CaNbSbO6 [Cm] | MACE-MPA-0+D3(BJ) (machine-learned potential) | B0: 89 GPa